DFT (PBEsol) gives substitutional Os on the Mo site at the 1/2⟨111⟩ edge dislocation in Mo [Im$\bar{3}$m] (dislocation with b = 1/2⟨111⟩ lying along ⟨112⟩ in the (110) slip plane, defect–image distance 7.7 Å along the line) a distance from Os to its nearest atom (at the core) of 2.47 Å, a Löwdin charge of Os (at the core) of 0.19 e, a distance of its best site from the core's centre of 0.7 Å and an excess Voronoi volume of its best site in the clean core of -3.3 %.